DFT results

a Si vacancy near the interface of pseudomorphic Si on Si0.75Ge0.25(001), 7.6 Å into the Si0.75Ge0.25 from interface 1, at a site bonded to 1 Ge + 3 Si; HSE06 hybrid DFT (remark: one site in one model; this method missed its lab check); isotropic 29Si hyperfine splitting constant of the atom bearing the most spin density, in the -1 charge state: -136.7 MHz
In dangling bond (backed by two P and one O) with Si in place of the In near the interface of Al2O3 on In-terminated InP(001), 0.4 Å into the InP from interface 1, its upper cation-terminated (001) face against Al<sub>2</sub>O<sub>3</sub>; HSE06 hybrid DFT (remark: one site in one model; this method missed its lab check); isotropic 29Si hyperfine splitting constant of the atom bearing the most spin density, in the -1 charge state: -167.6 MHz
O vacancy near the interface of HfO<sub>2</sub> on SiO<sub>2</sub> on Si(110), 1.2 Å deep in a-SiO<sub>2</sub> from interface 1 with the top (110) surface of Si, 2-fold Si-coordinated site; HSE06 hybrid DFT (remark: one site in one model; this method missed its lab check); isotropic 29Si hyperfine splitting constant of the atom bearing the most spin density, in the +1 charge state: -247.1 MHz
O vacancy with added 2 H near the interface of SiO2 on the polar faces of 4H-SiC, 3.1 Å inside the amorphous SiO<sub>2</sub> layer from interface 1, which it forms with the Si face ((0001)) of 4H-SiC; HSE06 hybrid DFT (remark: one site in one model; the passivant doesn't stay bonded at the defect; this method missed its lab check); isotropic 29Si hyperfine splitting constant of the atom bearing the most spin density, in the +3 charge state: -1016.5 MHz
near-interface Si vacancy in Si<sub>4</sub>O<sub>5</sub>N<sub>2</sub>/Si(001), 3.3 Å into the Si from interface 2, at a site bonded to 4 Si; HSE06 hybrid DFT (remark: one site in one model; the carrier is trapped on other atoms nearby; its rebonding leaves an atom further out short of a bond; a broken-symmetry spin state; this method missed its lab check); isotropic 29Si hyperfine splitting constant of the atom bearing the most spin density, in the -1 charge state: -531.1 MHz
Si monovacancy in the vicinity of the Si<sub>0.75</sub>Ge<sub>0.25</sub>(110)/SiO<sub>2</sub> interface with Si<sub>0.75</sub>Ge<sub>0.25</sub> biaxially strained to the Si lattice parameter, distance into Si<sub>0.75</sub>Ge<sub>0.25</sub> from interface 1: 8.7 Å, first coordination shell of 3 Ge and 1 Si; HSE06 hybrid DFT (remark: one site in one model; this method missed its lab check); isotropic 29Si hyperfine splitting constant of the atom bearing the most spin density, in the -3 charge state: -516.9 MHz
an O vacancy with 2 N in place of 2 O beside it near the interface of Al2O3 on Si(001), 0.2 Å into the amorphous Al2O3 from interface 1, the upper (001) face of Si against Al2O3; HSE06 hybrid DFT (remark: one site in one model; its rebonding leaves an atom further out short of a bond; this method missed its lab check); isotropic 29Si hyperfine splitting constant of the atom bearing the most spin density, in the +1 charge state: -246.2 MHz
interstitial Si near the interface of SiO2 on Si(001) (model 3), 5.4 Å into the Si from interface 1, bonded to 4 Si at charge +2, bonded to 4 Si at charge -1; HSE06 hybrid DFT (remark: one site in one model; the defect moves or rebonds away from this site; this method missed its lab check); isotropic 29Si hyperfine splitting constant of the atom bearing the most spin density, in the -1 charge state: -43.2 MHz
oxygen vacancy near the a-SiO<sub>2</sub>/β-Ga<sub>2</sub>O<sub>3</sub>(010) interface, site in the amorphous SiO<sub>2</sub> film, 4.3 Å off interface 1, CN = 2 (Si); HSE06 hybrid DFT (remark: one site in one model; this method missed its lab check); isotropic 29Si hyperfine splitting constant of the atom bearing the most spin density, in the +1 charge state: -267.3 MHz
V_O near the interface of orthorhombic HfO<sub>2</sub> with its (100) face on amorphous SiO<sub>2</sub>, site in the amorphous SiO<sub>2</sub> film, 5.7 Å off interface 1, CN = 2 (Si); HSE06 hybrid DFT (remark: one site in one model; this method missed its lab check); isotropic 29Si hyperfine splitting constant of the atom bearing the most spin density, in the -1 charge state: -1076.1 MHz
missing oxygen atom with 2 added hydrogen atoms near the interface of o-Hf<sub>0.5</sub>Zr<sub>0.5</sub>O<sub>2</sub>(100) on a-SiO<sub>2</sub>, 5.7 Å into the a-SiO<sub>2</sub> from interface 1; HSE06 hybrid DFT (remark: one site in one model; this method missed its lab check); isotropic 29Si hyperfine splitting constant of the atom bearing the most spin density, in the +1 charge state: -826.8 MHz
near-interface Si vacancy in HfO<sub>2</sub>/Si(001), 0.3 Å into the Si from interface 2, the lower (001) face of Si against HfO2, at a site bonded to 2 O + 2 Si; HSE06 hybrid DFT (remark: one site in one model; this method missed its lab check); isotropic 29Si hyperfine splitting constant of the atom bearing the most spin density, in the -1 charge state: -481.7 MHz
O vacancy near the SiO<sub>2</sub>/Si<sub>0.5</sub>Ge<sub>0.5</sub>(001) interface, with Si<sub>0.5</sub>Ge<sub>0.5</sub> strained to Si, site in the amorphous SiO<sub>2</sub> film, 0.4 Å off interface 1, CN = 2 (Si); HSE06 hybrid DFT (remark: one site in one model; this method missed its lab check); isotropic 29Si hyperfine splitting constant of the atom bearing the most spin density, in the +1 charge state: -431.5 MHz
an O vacancy near the interface of amorphous SiO2 on monolayer MoS2, 3.2 Å into the amorphous SiO2 from interface 2, at a site bonded to 2 Si; HSE06+D3(BJ) (remark: one site in one model; this method missed its lab check); isotropic 29Si hyperfine splitting constant of the atom bearing the most spin density, in the +1 charge state: -339.1 MHz
N vacancy with added Cl near the Si<sub>2</sub>N<sub>2</sub>O/Si(001) interface, at a depth of 0.2 Å in the Si from interface 1; HSE06 hybrid DFT (remark: one site in one model; this method missed its lab check); isotropic 29Si hyperfine splitting constant of the atom bearing the most spin density, in the +1 charge state: -182.8 MHz
O-vacancy defect near the interface of an amorphous La<sub>2</sub>O<sub>3</sub> film on amorphous SiO<sub>2</sub>, site in the amorphous SiO<sub>2</sub> film, 4.4 Å off interface 1, CN = 2 (Si); HSE06 hybrid DFT (remark: one site in one model; this method missed its lab check); isotropic 29Si hyperfine splitting constant of the atom bearing the most spin density, in the +1 charge state: -1146.6 MHz